HSE06 hybrid DFT predicts that BaSbBiO6 (space group P312) has a single-crystal elastic constant C33 of 96.19 GPa, a single-crystal elastic constant C44 of 31.22 GPa, a VRH Poisson's ratio of 0.308, an isotropic aggregate VP of 4.691 km s⁻¹, an isotropic aggregate VS of 2.470 km s⁻¹ and a Debye temperature from elastic constants of 322.8 K.
r2SCAN meta-GGA predicts that monoclinic hafnium oxide (+1% (010) biaxial strain) has a d_max from Hf to its first coordination shell of 2.265 Å and a perpendicular strain ε⊥ along the (010) normal of -0.865 %.
OFR2 predicts that CaYPdAg (space group F-43m) has a volume per atom of 22.0 A^3/atom.
SevenNet-l3i5 (machine-learned potential) gives Rb2CdFCl3 (space group Immm) a heat of formation of -1.88 eV per atom.
TM gives Mg4ZnO5 (space group Immm) (at a pressure of 2 GPa) a volume per atom of 9.3 A^3/atom.
HSE06 hybrid DFT gives LaCdZnAl2 (space group I-4m2) a bulk modulus B of 68 GPa.
DFT-LDA gives zirconium germanate (ZrGeO4) (space group Cmmm) a CBM effective mass of 0.37 m₀.
r2SCAN meta-GGA gives Hf6Nb2MoIn3 (space group Cmmm) a heat of formation of -0.21 eV per atom.
GGA-PBEsol predicts that CaSc2ZrO6 (space group R-3) has a volume per atom of 13.2 A^3/atom.
DFT-LDA predicts that Al3BN2As2 (space group Cm) has an electronic DOS in a window of about ±0.2 eV centered on the Fermi energy of 0.054 states/eV per atom.
PET-OMat-S (machine-learned potential) predicts that YAuSi (space group P-62m) has a heat of formation of -0.79 eV per atom.
GGA-PBEsol predicts that In2AsN (space group P4/mmm) (at 8 GPa) has a volume per atom of 16.7 A^3/atom.
r2SCAN meta-GGA predicts that YAgSe2 (space group C2/m) (+1% (010) biaxial strain) has an εs of 13.7.
GGA-PBEsol predicts that NaAlPH (space group P63mc) has a lowest zone-center optical phonon frequency (negative if imaginary) of 80.34 cm-1.
Experiment gives unstrained HfC (cubic, Fm-3m) a resistivity of 40 μΩ cm (293 K). GGA-PBEsol predicts that NaCl-type hafnium carbide (uniaxial strain ε = +1% along [110]) has a room-temperature resistivity of 14.0 micro-ohm cm.
HSE06+BSE gives CS2 (space group Cmce) (at 1.5 GPa) a binding energy Eb of the lowest-energy direct exciton of 1.848 eV and a lowest bright exciton energy of 3.211 eV.